First-principles data

## a-Ga-Zn-O (cation ratio Ga:Zn = 1:1), O atom (bonded to 2 Ga and 2 Zn; 3.73 Å from the defect) at interstitial H (charge -1; as H on metal; nearest metals Zn at 1.7 Å, Ga at 1.8 Å, Zn at 2.6 Å, Ga at 2.7 Å and Zn at 2.7 Å)
DFT (r2SCAN) results
remark: not checked against measurements; a learned potential made the glass; usually not the lowest form at this charge; without the cell's charged background, about 0.2 eV higher per unit of positive charge; with the core hole its sign may differ
initial-state O 1s binding-energy shift (relative to its element's mean in the defect-free film): 0.68 eV
initial-state O 1s binding-energy shift (relative to the same atom without the defect): -0.37 eV

## SiO2(101)-supported Pd_2 (α-cristobalite phase, 2.4 –OSiMe3 and 2.4 –OH per nm² of surface), lowest-energy structure lying parallel to the surface
r²SCAN+rVV10 results
remark: may include a change of the surface itself; an atom lies within the surface
shortest Pd-Pd distance within the cluster: 2.60 Å
shortest distance to a surface H atom: 1.85 Å
net Bader charge on the cluster: -0.05 e
net Hirshfeld spin moment on the cluster: 0.0 μB
adhesion energy against the free cluster frozen in this shape (positive if bound): 2.57 eV

## alpha-Al2O3 in R-3c, Ir incorporated on the Al sublattice, charge -3, spin 1/2, about C1 symmetry, nucleus: Al with 3 O at 1.79 to 1.81 Å, 2.34 Å from the atom with the most spin
PBEsol on HSE06 geometries results
remark: this charge is never the stable one; the isotropic part lacks core polarization
isotropic ²⁷Al hyperfine coupling a: -7.31 MHz
axial ²⁷Al hyperfine coupling b (A∥ = a + 2b): 0.67 MHz

## O vacancy in the vicinity of the a-SiO2/a-Y2O3 interface, 1.3 Å into the amorphous Y2O3 from interface 1, total charge 0, reaction: among the atoms of the O vacancy + H2, a step that breaks Y-O, Y-H, Y-O and Y-H and forms Y-H, Y-O, Y-H and Y-H
RPBE results
remark: one path at one site in one model; a more direct path may be much lower; an end point may not be fully relaxed; more than one step, with one saddle converged; the path dips below its end; not checked against measurements
reverse barrier: 1.14 eV